Calculated properties

Calculations on the reaction O-SiMe2(NMe2)* + H2O + H2O → O-SiMe2(OH)* + HNMe2 + H2O (co-reactant's ligand exchange; following O-H* + SiMe2(NMe2)2 → O-SiMe2(NMe2)* + HNMe2; the grafted Si is bonded to one O of the surface) on hydroxylated α-cristobalite SiO<sub>2</sub>(101) with 4.9 single silanols per nm² (1.63 nm² supercell) with rev-vdW-DF2//r²SCAN+rVV10 (remark: r2SCAN+rVV10 missed its lab check on barriers) yield an activation barrier (from the adsorbed state) of 0.71 eV, a transition-state energy (relative to the separated reactants) of 0.01 eV, a reverse barrier (from the adsorbed products) of 1.10 eV and an overall barrier (largest rise from any state to a later one, desorption included) of 0.90 eV. With r²SCAN+rVV10, we obtain for fluorine-exchanged hydroxylated α-Al<sub>2</sub>O<sub>3</sub>(0001) (15.3 bridging OH nm⁻², 0.7 nm⁻² of them replaced by F) (1.37 nm² supercell) a mean Bader charge (added F bonded to 2 Al) of -0.91 e and a mean F-Al bond length (added F bonded to 2 Al) of 1.848 Å.